Simulation summary

crystal & symmetry & method & result \\
\hline
Pb2SeI2 & R-3m & HSE06+D3 & calculated minimum direct band gap 1.76 eV; calculated band gap including spin-orbit coupling 1.04 eV; ρ 7.12 g/cm^3; energy above the lowest-energy combination of other phases 9 meV/atom \\
IrCoSr3O6 & R-3c & HSE06 & calculated minimum direct band gap 1.73 eV \\